First-principles data

Q: What does r2SCAN+rVV10 give for Fr6At2Br3 (C2/m)?
A: The enthalpy of formation is -1.58 eV per atom.

Q: What does r2SCAN+rVV10 give for NaAg2RhCl8 (#2)?
A: The enthalpy of formation is -0.94 eV per atom.

Task: estimate the r2SCAN meta-GGA result for Ac2AuP2O (#12).
Answer: enthalpy of formation -1.93 eV per atom

Q: What does r2SCAN meta-GGA give for Ag6S2F3 (P-1)?
A: The enthalpy of formation is -0.67 eV per atom.

Task: estimate the r2SCAN meta-GGA result for Y2Ni4InSn3 (#115).
Answer: enthalpy of formation -0.49 eV per atom

Q: What does r2SCAN+rVV10 give for RbKAgBr3 (P21/m)?
A: The enthalpy of formation is -1.44 eV per atom.

Q: What does r2SCAN meta-GGA give for Na3PaF7 (#8)?
A: The enthalpy of formation is -3.51 eV per atom.

Q: What does r2SCAN meta-GGA give for LaTaSi3 (#194)?
A: The enthalpy of formation is -0.64 eV per atom.

Q: What does r2SCAN+rVV10 give for RhVSe4 (P-1)?
A: The enthalpy of formation is -0.60 eV per atom.

Task: estimate the r2SCAN+rVV10 result for Fr2SbBr6 (#225).
Answer: enthalpy of formation -1.30 eV per atom

Q: What does r2SCAN+rVV10 give for Rb4LaCe3Te8 (R-3m)?
A: The enthalpy of formation is -1.68 eV per atom.

Task: estimate the r2SCAN+U result for CsFeF4 (#51).
Answer: enthalpy of formation -2.85 eV per atom